formula; space group; system; theory; remark; result
intermetallic Li2MgIr; P-43m; calcium substituting for magnesium (next to 4 Ir, 4 Li and 6 Mg), on 1 of 8 sublattice sites; HSE12s; -; near-Fermi-level density of states (DOS, window half-width ≈ 0.4 eV) 0.262 states/eV per atom
intermetallic MgYSn2; P4/mmm; neutral tin-on-yttrium antisite defect, calculated in a cell of 32 atoms; DFT-r2SCAN; -; near-Fermi-level density of states (DOS, window half-width ≈ 0.4 eV) 0.438 states/eV per atom
Ir3S8; R-3; O substituting for S (3-fold site), 1 in 24; DFT-r2SCAN; -; near-Fermi-level density of states (DOS, window half-width ≈ 0.4 eV) 0.216 states/eV per atom
CaCoNiGe2; I-4m2; Fe substituting for Co, 1 in 5; HISS; -; "near-Fermi-level density of states (DOS, window half-width ≈ 0.4 eV) 0.296 states/eV per atom; spin polarization near EF 17.36 %; total spin magnetic moment of the cell 8.853 μB; maximum local spin moment 2.992 μB"
vanadium molybdenum germanide (VMo4Ge3); I4/mcm; -; DFT-PBEsol; -; "near-Fermi-level density of states (DOS, window half-width ≈ 0.4 eV) 0.632 states/eV per atom; G_VRH 112.0 GPa; polycrystalline Young's modulus (Hill) 288.9 GPa; C11 392.2 GPa; C12 177.0 GPa; C13 138.2 GPa"
lanthanum ruthenium nickel silicide (La2RuNi3Si4); P-4m2; copper substituting for ruthenium, on 1 of 4 sublattice sites; DFT-r2SCAN; -; near-Fermi-level density of states (DOS, window half-width ≈ 0.4 eV) 0.490 states/eV per atom
titanium manganese germanide (TiMn2Ge); Fm-3m; -; GAM; doubtful; "near-Fermi-level density of states (DOS, window half-width ≈ 0.4 eV) 0.758 states/eV per atom; spin polarization near EF -20.43 %; maximum local spin moment 3.022 μB"
niobium tungsten tin sulfide (NbWSnS6); -; ultrathin sheet; DFT (LDA); -; near-Fermi-level density of states (DOS, window half-width ≈ 0.4 eV) 0.365 states/eV per atom
intermetallic Fe2Pt3Al; Cmmm; -; rVV10+SOC; -; "near-Fermi-level density of states (DOS, window half-width ≈ 0.4 eV) 0.719 states/eV per atom; maximum local spin moment 2.854 μB; largest absolute orbital contribution to an atom's magnetic moment 0.056 μB"
intermetallic Ca4Ni; R-3m; copper substituting for nickel, on 1 of 7 sublattice sites; DFT-r2SCAN; -; near-Fermi-level density of states (DOS, window half-width ≈ 0.4 eV) 0.708 states/eV per atom
intermetallic PtAu2Zn; P4mm; mercury substituting for zinc, on 1 of 8 sublattice sites; DFT (LDA); -; near-Fermi-level density of states (DOS, window half-width ≈ 0.4 eV) 0.308 states/eV per atom
zirconium germanide (Zr5Ge3); P63/mcm; silicon substituting for germanium, on 1 of 12 sublattice sites; DFT-PBEsol; -; near-Fermi-level density of states (DOS, window half-width ≈ 0.4 eV) 0.537 states/eV per atom
barium lanthanum copper oxide (BaLaCuO4); I4mm; zinc substituting for copper, on 1 of 5 sublattice sites; r2SCAN+SOC; doubtful: the average over energy may be far from the value at the Fermi level itself, and can even change the other way; near-Fermi-level density of states (DOS, window half-width ≈ 0.4 eV) 0.259 states/eV per atom
intermetallic LaAg3Al; I4mm; tin substituting for aluminum, on 1 of 5 sublattice sites; optB88-vdW; -; near-Fermi-level density of states (DOS, window half-width ≈ 0.4 eV) 0.645 states/eV per atom
Hf3TiBi2P2; P3m1; -; MGGAC; -; near-Fermi-level density of states (DOS, window half-width ≈ 0.4 eV) 0.324 states/eV per atom
potassium vanadium sulfide (KV5S8); C2/m; neutral vanadium vacancy (site 1 of 3), calculated in a cell of 28 atoms; DFT-r2SCAN; -; "near-Fermi-level density of states (DOS, window half-width ≈ 0.4 eV) 0.335 states/eV per atom; spin polarization near EF 95.91 %; total spin magnetic moment of the cell 15 μB; maximum local spin moment 1.775 μB"
aluminum zirconium carbide (Al4Zr2C5); R-3m; -; DFT (LDA); -; near-Fermi-level density of states (DOS, window half-width ≈ 0.4 eV) 0.166 states/eV per atom
intermetallic Nb2Ru3Ni3Al4; P1; -; DFT-HSE06; -; near-Fermi-level density of states (DOS, window half-width ≈ 0.4 eV) 0.336 states/eV per atom
strontium zinc nitride (Sr3ZnN); Pm-3m; neutral zinc vacancy, calculated in a cell of 35 atoms; SOGGA; -; near-Fermi-level density of states (DOS, window half-width ≈ 0.4 eV) 0.749 states/eV per atom
intermetallic Mg3Pd3In; R-3m; -; DFT-r2SCAN; -; near-Fermi-level density of states (DOS, window half-width ≈ 0.4 eV) 0.340 states/eV per atom
ordered Sn0.125Ge0.75Si0.125; R3; neutral tin vacancy, calculated in a cell of 32 atoms; MS-B86bl; -; near-Fermi-level density of states (DOS, window half-width ≈ 0.4 eV) 0.256 states/eV per atom
intermetallic Mg3RhPt2; P-3m1; -; DFT-HSE06; -; near-Fermi-level density of states (DOS, window half-width ≈ 0.4 eV) 0.175 states/eV per atom
Co5Ni2Al5; C2; neutral Co-on-Al antisite (next to 8 Al, 2 Co and 2 Ni), 36-atom cell; DFT-r2SCAN; -; "near-Fermi-level density of states (DOS, window half-width ≈ 0.4 eV) 0.728 states/eV per atom; spin polarization near EF -52.36 %; total spin magnetic moment of the cell 25 μB; maximum local spin moment 1.828 μB"
RuSn2; I4/mcm; Be substituting for Sn, 1 in 16; DFT-HSE06; -; near-Fermi-level density of states (DOS, window half-width ≈ 0.4 eV) 0.449 states/eV per atom
Ge5Si2C9; Pm; neutral germanium self-interstitial, calculated in a cell of 32 atoms; optB86b-vdW; -; near-Fermi-level density of states (DOS, window half-width ≈ 0.4 eV) 0.130 states/eV per atom
intermetallic RuIr3; I4/mmm; platinum substituting for iridium (site 2 of 2), on 1 of 24 sublattice sites; TM; -; near-Fermi-level density of states (DOS, window half-width ≈ 0.4 eV) 0.914 states/eV per atom
CV2; P-3m1; antimony substituting for vanadium, on 1 of 18 sublattice sites; DFT-HSE06; doubtful: the average over energy may be far from the value at the Fermi level itself, and can even change the other way; near-Fermi-level density of states (DOS, window half-width ≈ 0.4 eV) 0.370 states/eV per atom
intermetallic TiCoIr; Imma; -; vdW-DF2; -; near-Fermi-level density of states (DOS, window half-width ≈ 0.4 eV) 1.406 states/eV per atom
tungsten nitride (W2N); P63/mmc; neutral nitrogen vacancy, calculated in a cell of 24 atoms; r2SCAN+SOC; -; near-Fermi-level density of states (DOS, window half-width ≈ 0.4 eV) 0.590 states/eV per atom
intermetallic CaMg14Hf; P4/mmm; neutral magnesium vacancy (site 2 of 5), calculated in a cell of 32 atoms; DFT-r2SCAN; -; near-Fermi-level density of states (DOS, window half-width ≈ 0.4 eV) 0.549 states/eV per atom
intermetallic La3ScSn12; P4/mmm; neutral interstitial carbon atom, calculated in a cell of 32 atoms; AM05; -; near-Fermi-level density of states (DOS, window half-width ≈ 0.4 eV) 0.559 states/eV per atom
Cu3SbS4; Pmn21; indium substituting for copper (site 2 of 2), on 1 of 12 sublattice sites; DFT-HSE06; doubtful: the average over energy may be far from the value at the Fermi level itself, and can even change the other way; near-Fermi-level density of states (DOS, window half-width ≈ 0.4 eV) 0.016 states/eV per atom